InGaAlN3 (P21), (001) surface, 9.8 Å film | DFT-LDA | calculated bandgap energy 1.69 eV
GaAlAsSb (Cm), (010) surface, 6.3 Å film | HSE06@PBE | calculated bandgap energy 1.16 eV